Computed values

r2SCAN meta-GGA run on AgNi2In in F-43m finished: formation energy = 0.1 eV/atom
optB88-vdW run on HfCl4 (hafnium(IV) chloride) in P2/c finished: electron effective mass = 2.36 m_e